First-principles data

Task: estimate the the learned potential PET-MAD, at its own relaxed structure and not DFT's result for Al4 La1 Si3 (space group P-3m1).
Answer: volume V after geometry optimisation with a machine-learned force field 20.55 Å³ per atom, MLFF-predicted E<sub>form</sub> after MLFF relaxation -0.189 eV atom⁻¹ and energy relative to competing phases from a machine-learning potential at its own optimized geometries 104 meV/atom

Task: estimate the r2SCAN+U+rVV10 result for MgGeTeO6 (space group P42nm).
Answer: volume per atom 10.2 Å³ per atom

Q: What does r2SCAN meta-GGA give for As1 Fe1 Mg1 (space group P4/nmm)?
A: The ρ is 5.30 g/cm³, the decomposition energy (negative if stable) is 54 meV/atom, the atomisation energy per atom is 3.50 eV atom⁻¹ and the DOS at the Fermi level is 0.03 per eV per atom.

Task: estimate the r2SCAN meta-GGA result for C1 Th1 (space group Cm).
Answer: net spin moment 0.00 Bohr magnetons per atom

Q: What does r2SCAN meta-GGA give for O3 Rh4 (space group R32)?
A: The net spin moment is 0.00 Bohr magnetons per atom.

Q: What does r2SCAN meta-GGA give for Al1 Cl3 Cs1 (space group R-3m)?
A: The net spin moment is 0.00 Bohr magnetons per atom.

Q: What does DFT (PBEsol) give for Cu1 Fe1 Ge2 Y1 (space group P2<sub>1</sub>/m)?
A: The bulk modulus B<sub>0</sub> is 121 GPa.

Q: What does r2SCAN meta-GGA give for GaRhF6 (space group C2/m)?
A: The volume per atom is 13.7 Å³ per atom.

Task: estimate the r2SCAN+U result for MnTaO4 (space group I41md).
Answer: theoretical smallest valence-to-conduction band separation at the same k-point 1.36 eV

Task: estimate the HSE06 hybrid DFT result for K2Na2Tc2O3(PO4)2 (space group R32).
Answer: volume per atom 14.6 Å³ per atom

Task: estimate the r2SCAN+rVV10 result for CdAlSbSe (space group R3m).
Answer: modulus of rigidity (G) 23 GPa and Young's modulus of elasticity 61 GPa

Task: estimate the r2SCAN meta-GGA result for the (10-12) surface of Ni4AlSi3 (space group P-6m2) (no spin).
Answer: E<sub>surf</sub> 1.67 J m⁻²